KLiNb2Se4 [P-3m1] by HSE06 with spin-orbit coupling where it matters, at 300 K → HSE06 electron DOS mass 2.75 m_e
SnO [P212121] by DFT (r2SCAN) → G-modulus 15 GPa, Young modulus 37 GPa
Hg2PoS [#122] by r2SCAN+rVV10 → mass per unit volume 8.54 g/cm³, signed distance to the hull of all other phases (positive above) 55 meV/atom, cohesive energy 1.84 eV atom⁻¹, total density of states (TDOS) at EF 0.01 per eV per atom
Ta9Mo2Tc9 [Pmmm] by DFT (r2SCAN) → bulk modulus 272 GPa
SrBi2S4 [Pnma], no spin by DFT (r2SCAN) → mass per unit volume 5.37 g/cm³, cohesive energy 3.54 eV atom⁻¹
HfZr3Tl2C2 [#156] by DFT (r2SCAN) → net magnetization 0.0 Bohr magnetons per atom
Ni2Cu5Be [#123] by DFT (r2SCAN) → E_f -0.1 eV atom⁻¹
Mg3N2 (100) surface [#60] by DFT (r2SCAN) → surface energy γ 1.3 J m⁻²
Na3BaTa4O12 [Im-3] by DFT (r2SCAN) → net magnetization 0.0 Bohr magnetons per atom
CdGaSbS [#31], temperature: 900, bands: hse06, carriers: electrons, doping: 19 by r2SCAN's bands fitted to HSE06's (with spin-orbit coupling) → HSE06 band gap of the underlying bands, including spin–orbit coupling 0.92 eV
MgVS2 [#123] by r2SCAN+rVV10 → bulk modulus 90 GPa
orthorhombic perovskite NaTaO3 (100) surface [#62] by DFT (r2SCAN) → surface energy γ 1.3 J m⁻²
ZnSi2PN5 (100) surface [#36] by DFT (r2SCAN) → surface energy γ 2.1 J m⁻²
HfTaCN [#166] by DFT (r2SCAN) → bulk modulus 300 GPa
LaFe3IrSb12 [#148] by DFT (r2SCAN) → theoretical minimum vertical gap between the valence and conduction bands 0.97 eV
Cs5GeSb2As [#62], temperature: 300 by DFT (r2SCAN) → lattice thermal conductivity along the most conductive direction at 300 K (BTE, r2SCAN) 0.35 W/m-K, lattice contribution to the thermal conductivity at 300 K (directional average, single isotope per element, r2SCAN + BTE) 0.27 W/m-K, 4-phonon to total scattering rate ratio for heat-carrying modes (phonon BTE, r2SCAN, 300 K) 13.4 %, phonon mean free path at which the normalized cumulative κL reaches 0.5 (BTE with r2SCAN, T = 300 K) 8.1 nm, lattice contribution to the thermal conductivity along a at 300 K (Boltzmann transport, r2SCAN functional) 0.23 W/m-K, BTE-calculated b-direction phonon thermal conductivity κph at 300 K in r2SCAN 0.35 W/m-K
TaOBr3 [#84] by DD-RSH-CAM with spin-orbit coupling → theoretical Eg^dir − Eg (DD-RSH-CAM) 0.01 eV
Sc3MoO6 [#148] by r2SCAN+U → theoretical minimum vertical gap between the valence and conduction bands 3.07 eV, theoretical band gap with SOC 3.03 eV
HfNiSi [#194], without spin polarization by DFT (r2SCAN) → V/N 15 Å^3/atom
CaThP2 [#166] by DFT (r2SCAN) → mass per unit volume 5.40 g/cm³, signed distance to the hull of all other phases (positive above) -44 meV/atom, cohesive energy 5.34 eV atom⁻¹
SrCa5O6 [#12] by PBE0 → electronic dielectric constant 3.34, lowest optical phonon frequency at Γ 152 cm⁻¹, highest zone-centre vibrational frequency including the LO shift 557 cm⁻¹
IrSiS [P21/c] by hybrid DFT (HSE06) → theoretical band-gap energy 1.8 eV
CdAsP [I212121], (110) surface by DFT (r2SCAN) → surface energy γ 0.7 J m⁻²
NiP4F12 [#217] by r2SCAN+rVV10 → net magnetization 0.0 Bohr magnetons per atom
PdPtBe4 [#22] by DFT (r2SCAN) → net magnetization 0.0 Bohr magnetons per atom
NaNbO2 [#194] by hybrid DFT (HSE06) → E_f -2.3 eV atom⁻¹
NaCuSb2 [#33], temperature: 300 by Boltzmann equation in r2SCAN → Tr(κL)/3 at 300 K from DFT (r2SCAN) and the Boltzmann transport equation 1.01 W/m-K, lowest directional κL at 300 K (r2SCAN, phonon BTE) 0.79 W/m-K, max/min LTC anisotropy at 300 K (DFT-r2SCAN + BTE) 1.52, ⟨Γ/ω⟩ (phonon BTE, r2SCAN, 300 K) 3.28 %, off-diagonal fraction κOD/κL at 300 K (BTE, r2SCAN) 14.36 %
Nb2V2C3 [#12] by anisotropic Eliashberg theory in r2SCAN → anisotropic Eliashberg Tc (r2SCAN, with any spin-orbit correction) 1.4 K
IrV3O8 [#44] by DFT (r2SCAN) → mass per unit volume 6.50 g/cm³, cohesive energy 5.84 eV atom⁻¹
Ba2CuMoO6 [#36], temperature: 300 by Boltzmann equation in the hybrid HSE06 (remark: without scattering by spins) → orientation-averaged phonon thermal conductivity at 300 K calculated with the HSE06 hybrid functional 1.62 W/m-K, lattice thermal conductivity along the least conductive direction at 300 K (BTE, HSE06) 1.43 W/m-K, max/min LTC anisotropy at 300 K (DFT-HSE06 + BTE) 1.23
BaCa8Pd [#162] by r2SCAN, for the best-conducting or the mean polarisation → lowest plasmon excitation energy (polarization-averaged or polarized along the best-conducting direction) 4.15 eV
BaPbS3 [#62], temperature: 300 by Boltzmann equation in PET-MAD, on a structure that the potential relaxed and DFT didn't → wave-like tunneling fraction of κL at 300 K from the Boltzmann transport equation with a machine learning potential 8.00 %, four-phonon scattering fraction for heat-carrying phonons at 300 K (BTE, MLIP) 5.0 %, cutoff MFP giving half of the total lattice thermal conductivity at 300 K by the BTE with a machine-learned force field 22.0 nm, a-axis lattice thermal conductivity at 300 K (BTE, machine-learned potential) 1.37 W/m-K, BTE-calculated LTC along the b axis at 300 K using a machine-learning force field (MLFF) 2.45 W/m-K, MLIP-based BTE lattice thermal conductivity along c at 300 K 1.38 W/m-K